r2SCAN predicts that antimony diffusion along the CSL heterointerface of Rh(111) and Al-terminated α-phase Al$_{2}$O$_{3}$(0001) (matched at 3:1 surface cells, rotated by 30°, Al2O3 strained by -2.2% and -2.2%) (remark: this method missed its lab check; an idealized interface; the cell's two interfaces act on each other across the thin layer) has an energy of the substitutional Sb above the most stable state of Sb there of 0.00 eV and an energy of the pair of substitutional Sb and a vacancy on Rh sites above the most stable state of Sb there of 0.48 eV.
RPBE gives Sb diffusion in bulk hcp Ru (remark: the same calculation in r2SCAN missed its lab check) an energy of the substitutional Sb above the most stable state of Sb there of 0.00 eV and an energy of the pair of substitutional Sb and a vacancy on Ru sites above the most stable state of Sb there of 2.03 eV.